Crystal, Case, Functional, Remark, Distortion energy of the sheet [eV], Total spin magnetic moment [μB]
atomic carbon (one atom) on freestanding 1L 1H-MoS2 with one vacancy in the top S sublayer, permeation TS, r²SCAN+rVV10, bonds of the sheet break open; new bonds form within the sheet, 4.94, 0.00